Within HSE, antisite Ga on the Sb sublattice (Ga_Sb) in gallium antimonide (net spin 1 μB at charge -1 and 0 μB at charge -2) (remark: depends on the cell's size; such barriers missed their lab check, and real ones can be far lower) is found to have a classical thermal barrier for electron capture from the 1D configuration-coordinate model, starting charge state -1 of 0.25 eV.

One impact of a neutral 50 eV Ar atom on a-Si3N4 with F and NH after structural rearrangement (incident along the normal, on a line that passes 0.33 Å from H 1.0 Å below the top and 0.78 Å from N 1.8 Å below the top, slab at 0 K, depths below the host's highest atom, negative above it) was studied in r²SCAN molecular dynamics (remark: the slab is thin for this impact; one trajectory, not a mean; a learned potential made the glass), where its depth z of the projectile 0.8 fs into the simulation equals -1.97 Å, its depth z of the projectile 5 fs into the simulation equals -1.32 Å, its depth z of the projectile 9.2 fs into the simulation equals -0.67 Å, its depth z of the projectile 13.5 fs into the simulation equals -0.02 Å, its depth z of the projectile 16.9 fs into the simulation equals 0.43 Å and its depth z of the projectile 18.4 fs into the simulation equals 0.61 Å.

Within r²SCAN+rVV10, the etch step F(g) → F (on its neighbour Si), with the surface's Si-Si parted (the first reaction of F• near the Ge-Si back bond of (*Si)2(*SiF)GeF; Ge in place of the reacting Si atom) on Si(100)-(2×1), with one F on each dimer atom (1.18 nm² cell) is found to have a zero-point energy correction to the reaction energy, from separated reactants to product of 0.05 eV.

Within r²SCAN with HSE06 band edges, Ag on Si's site in α-quartz SiO2 in P3221 (remark: a further charge may be stable; the carriers may be the host's own; a charge may not be stable) is found to have a maximum stable charge state, q_max of 3 e.

the reaction Ru(EtCp)(dmpd)* → Ru(cyclo[C(CH2CH3)CCHCHCH])(dmpd)* + H* on Ru(10-15) precovered with 1.2 dmpd per nm² (1.69 nm² cell, dmpd: 2,4-dimethylpentadienyl) was studied in RPBE//rev-vdW-DF2, where its transition-state energy referenced to the vapor-phase reactant equals 2.27 eV.

Within CCSD(T)//ωB97X-D3(BJ), the gas-phase dissociative electron attachment e⁻ + V(NMe2)2 → V(NMe2)⁻ + NMe2 (remark: not checked against measurements) is found to have a minimum energy thermochemically required for the reaction at 0 K of 2.77 eV.

oxygen vacancy near the interface of silicon (110) with SiO2 (3.4 Å into the amorphous SiO2 from interface 2, at a site bonded to 2 Si) was studied in TASK (remark: one site in one model; one charge is only metastable; the carrier is trapped on other atoms nearby; its rebonding leaves an atom further out short of a bond; the same calculation in HSE06 missed its lab check), where its Fermi energy relative to the Si VBM at which charge states +1 and 0 are equally stable equals -1.46 eV.

[As(PO4)(OH)2]²⁻(aq) (trigonal pyramidal, singlet, ligand bound by 1 phosphoryl O; ligand, in any protonation state: phosphate) was studied in B3LYP-D4/C-PCM with no outer waters, where its harmonic wavenumber of the highest-frequency mode equals 3090 cm⁻¹.

Within HSE06 ΔSCF on r²SCAN geometries, C on Al's site next to Ge on Al's site in alpha-Al2O3 in R-3c (charge 0, atom: C with 3 O at 1.50 to 1.51 Å and 1 Al at 2.10 Å, part of the defect) (remark: such values missed their lab check) is found to have a C 1s binding energy minus that of carbon substituting for aluminum in charge state +1 of -4.59 eV.

B on C's site next to B on Si's site in 3C-SiC in F-43m (3C polytype, charge +1, spin 1/2, about Cs symmetry, nucleus: B with 3 C at 1.64 Å, part of the defect, 2.51 Å from the atom with the most spin) was studied in PBEsol on HSE06 geometries (remark: probably depends on the cell's size), where its ¹¹B Fermi contact term A_iso equals -1.50 MHz, its axial part b of the boron-11 hyperfine tensor (where A∥ = a + 2b) equals -0.42 MHz, its ¹¹B nuclear quadrupole coupling eQV_zz/h equals 3.53 MHz and its ∫(ρ↑ − ρ↓) dV over the atom's Voronoi cell equals 0.004 electrons.

Within r²SCAN on HSE06 geometries, Ge-site Fe (Fe_Ge) in rutile germanium oxide in P4_2/mnm, tetragonal (charge +1, spin 3/2, about D2h symmetry, nucleus: Ge with 6 O at 1.87 to 1.97 Å, 3.47 Å from the atom with the most spin, mean of 4 alike) (remark: the isotropic part lacks core polarization) is found to have an isotropic ⁷³Ge hyperfine constant of -0.20 MHz and a uniaxial part (A∥ − A_iso)/2 of the Ge-73 hyperfine tensor of -0.07 MHz.

Within r²SCAN ΔSCF, the O atom (of those within 4 Å) whose 1s level changes most at an O vacancy holding one H (charge -1; with two electrons trapped on metals) in a-InGaZnO (In:Ga:Zn = 1:2:1) (remark: not checked against measurements; a learned potential made the glass; without the cell's charged background, about 0.2 eV higher per unit of positive charge; some sites may ionize in a larger cell; some sites aren't minima in HSE06; some sites include a lasting rearrangement of the glass; most sites are probably less stable than at charge +1) is found to have an O 1s ⟨ΔEb⟩ over 28 sites (zero at the mean O binding energy of the film without defects) of -0.37 eV, an O 1s core-level shift (CLS) from the mean O 1s BE of the defect-free film, minimum across 28 sites of -1.26 eV, a highest of 28 site-resolved oxygen 1s binding-energy shifts, with the oxygen mean in the defect-free film taken as zero of 0.49 eV, an O 1s core-level binding energy shift relative to the O average in the defect-free film, averaged over the 5 sites bonded to 2 Ga and 1 Zn of -0.41 eV, an O 1s core-level binding energy shift relative to the O average in the defect-free film, averaged over the 5 sites bonded to 1 In and 2 Ga of -0.28 eV and a site-averaged O 1s CLS in 1 In + 1 Ga + 1 Zn coordination (4 sites, site BE minus mean O BE in the defect-free film) of -0.49 eV.